First-principles data

Within HSE, orthorhombic K4Cu4SeS3 (Imm2, no. 44) (+1.2% biaxial strain in the (010) plane) is found to have a theoretical minimum vertical band gap of 1.458 eV, an elastic strain energy of 2.559 meV atom⁻¹ and an average in-plane stress (tensile positive) of 1.485 GPa.